1. cubic GaFeMn2: RPA@PBEsol (remark: doubtful: it includes the strain energy of another functional's geometry) enthalpy of formation -0.14 eV/atom
2. tetragonal In2CuAgSe4 (I-4): MACE-MPA-0 (machine-learned potential) enthalpy of formation -0.44 eV/atom
3. trigonal Cu3Hg2Ti (P-3m1): r2SCAN enthalpy of formation 0.11 eV/atom
4. tetragonal GaTlCu2Se4 (I-4): LDA enthalpy of formation -0.33 eV/atom
5. tetragonal AlNbW2 (P4_2/mmc): PBEsol enthalpy of formation -0.14 eV/atom
6. Pb2Sb2O4IBr (Pm): r2SCAN enthalpy of formation -1.31 eV/atom
7. monoclinic InAl5Y6O18 (Cm): MACE-MPA-0 (machine-learned potential) enthalpy of formation -3.29 eV/atom
8. CaMg5As4 (P-3m1): LAK (remark: doubtful: it includes the strain energy of another functional's geometry) enthalpy of formation -0.81 eV/atom
9. monoclinic VHfCa2N4 (P2/m): HSE06 (remark: doubtful: a missing or small moment may come from starting with too little spin, or none) enthalpy of formation -1.23 eV/atom
10. hexagonal Ga3Ti4 (P6/mmm): SCAN enthalpy of formation -0.53 eV/atom
11. trigonal ordered TiSSe0.5Te0.5 (P3m1): rVV10 enthalpy of formation -1.14 eV/atom
12. rhombohedral Pt3S2 (R32): r2SCAN-L enthalpy of formation -0.03 eV/atom